{"compound": "ordered Ga0.75Al0.25P0.75Sb0.25", "space_group": "P3m1", "system": "point defect Ni(Ga) (site 2 of 6), 1 in 18", "method": "HSE06", "remark": "doubtful: the moment doesn't fit the electron count, so bands are partly filled on this k-mesh", "calculated HOMO-LUMO energy gap ΔE_HL [eV]": 0.000, "net μ_spin per cell [μ_B]": 2, "maximum spin magnetic moment on a single atom [μ_B]": 0.944}
{"compound": "V2W", "space_group": "I4/mmm", "system": "point defect Cr(V), 1 in 18", "method": "PET-OMat-S (machine-learned potential)", "substitution energy [eV]": -0.01}
{"compound": "CHf2Se (11-20)", "space_group": "R3m", "system": "10.1 Å film", "method": "r2SCAN", "N(E) within ~0.2 eV of E_F [states/eV per atom]": 0.319}
{"compound": "Na2LiPSe4", "space_group": "I-4", "system": "(100) surface, 10.7 Å film", "method": "PET-OMAD-S+D3(BJ) (machine-learned potential)", "γ_surf [J m-2]": 0.44}
{"compound": "Ir4Si5", "space_group": "P21/m", "method": "r2SCAN", "N(E) within ~0.4 eV of E_F [states/eV per atom]": 0.168}
{"compound": "AlMnRuTi", "space_group": "F-43m", "method": "r2SCAN+rVV10", "remark": "doubtful", "N(E) within ~0.4 eV of E_F [states/eV per atom]": 0.805, "spin polarization P close to the Fermi level [%]": -29.84, "maximum spin magnetic moment on a single atom [μ_B]": 3.552}
{"compound": "ordered Hf0.375Zr0.625N", "space_group": "P3m1", "method": "PBEsol", "bulk modulus B [GPa]": 270}
{"compound": "SSeSi", "space_group": "Cmmm", "system": "point defect In(Si), 1 in 8", "method": "HSE06+D3(BJ)", "calculated largest spacing between adjacent energy levels near the Fermi level [eV]": 2.182, "calculated HOMO-LUMO energy gap ΔE_HL [eV]": 0.000}
{"compound": "Ta5Rh", "space_group": "P4/mmm", "system": "Nb substituting for Ta (site 2 of 3), 1 in 20", "method": "HSE06", "N(E) within ~0.4 eV of E_F [states/eV per atom]": 0.650}
{"compound": "Ir4MgSc5", "space_group": "P4/mmm", "method": "PET-MAD-S 1.6 (machine-learned potential)", "elastic stiffness c44 [GPa]": 63.09, "polycrystalline Poisson's ratio ν (Hill average)": 0.298, "v_L (polycrystal) [km s⁻¹]": 3.902, "transverse sound velocity v_t of the polycrystalline aggregate [km s⁻¹]": 2.091, "θ_D from elastic constants [K]": 264.3}
{"compound": "ordered Ga0.5Al0.5P0.625As0.375", "space_group": "Pmm2", "system": "neutral point defect P(i), 32-atom cell, from the pure elements", "method": "r2SCAN", "remark": "doubtful", "E_form [eV]": 3.49}
{"compound": "B-niobium pentoxide", "system": "point defect Ni(Nb), 1 in 8", "method": "PBEsol", "remark": "doubtful", "calculated largest spacing between adjacent energy levels near the Fermi level [eV]": 1.092, "experiment": "undoped Nb2O5 (phase not stated): band gap 3.48 eV"}